transition-state theory on rev-vdW-DF2//r2SCAN+rVV10 (no better than guessing on published processes) predicts that the initial uptake of tricarbonyl(trimethylenemethane)ruthenium after the inhibitor acetylacetone (enol) (100 Pa; a layer with a one-molecule gap in each cell wherever it stays) on clean tungsten (110) versus OH-terminated amorphous SiO2 (4.1 OH/nm²) (10 Pa precursor partial pressure) (remark: this method missed its lab check on sticking probabilities; first steps on ideal surfaces, not a film's selectivity; one patch of a glass that a learned potential made; the limits are for a further step that takes 1 s or no time; the reference surface relaxed to a lower form; the slab has a lower form; this approach missed its lab check on selectivity; uptake on W(110) may be too high) has a log10 uptake-rate ratio, W(110) over SiO2, at 250 °C (lower bound) of 7.9, a log10 uptake-rate ratio, W(110) over SiO2, at 350 °C (lower bound) of 7.5, an upper limit of the log10 uptake-rate ratio W(110)/SiO2 at 250 °C of 10.3 and an upper limit of the log10 uptake-rate ratio W(110)/SiO2 at 350 °C of 11.6.